DFT (r2SCAN) run on crystalline HfZr on amorphous HfO2 with 4.5 O/nm² between them (remark: a learned potential made the glass; this method failed its lab check) finished: effective work function (EWF) = 3.447 eV